At the r²SCAN+rVV10 level, Ge2In2S5 [P-3m1] shows a formation energy of -0.54 eV per atom.